Computed values

1. CaAuAs (#187), +2.4% [1$\bar{1}$00] uniaxial strain, lateral dimensions fixed: HSE06 hybrid DFT calculated bandgap energy 0.00 eV
2. Cs$_{2}$HfF$_{6}$ (#225): B1WC calculated bandgap energy 9.29 eV
3. V$_{3}$GaC (#221): MS-B86bl calculated bandgap energy 0.00 eV
4. TaZnGa$_{2}$ (#123), fixed TaZnAl$_{2}$ cell: BEEF-vdW calculated bandgap energy 0.00 eV